First-principles data

Within LAK with a full core hole on r2SCAN geometries, an O atom (neighbours Ga at 1.81 Å (which has 4 O), Zn at 2.11 Å (4 O), In at 2.24 Å (4 O), In at 2.49 Å (5 O); 2.14 Å from the defect) at an O vacancy (charge +2; the missing O was bonded to 2 In and 1 Ga; nearest metals In at 2.2 Å, Ga at 2.3 Å, In at 2.4 Å, In at 3.3 Å and Ga at 3.6 Å) in amorphous InGaZnO4 of low density (5.53 g/cm³) (remark: such values missed their lab check; a learned potential made the glass) is found to have a shift of the onset of the O K-edge absorption (relative to the same atom without the defect) of -0.23 eV and a shift of the centroid of the O K-edge absorption (relative to the same atom without the defect) of -0.22 eV.
An O atom (neighbours Ga at 1.97 Å (which has 4 O), In at 2.17 Å (5 O), In at 2.22 Å (6 O), In at 2.24 Å (5 O); 2.65 Å from the defect) at an O vacancy (charge 0; the missing O was bonded to 4 In; nearest metals In at 1.8 Å, In at 1.9 Å, In at 2.4 Å, In at 2.5 Å and Ga at 3.5 Å) in non-crystalline In-Ga oxide of metal composition In:Ga = 2:1 was studied in r2SCAN with a full core hole (remark: such values missed their lab check; a learned potential made the glass), where its shift of the onset of the O K-edge absorption (relative to the same atom without the defect) equals -0.20 eV and its shift of the centroid of the O K-edge absorption (relative to the same atom without the defect) equals -0.19 eV.